Simulation summary

compound	symmetry	system	functional	cell volume per atom [Å3/atom]
trigonal TiMoC	P3m1	under biaxial strain of -2.4% in the (10-10) plane	PET-OMat-S (machine-learned potential)	12.3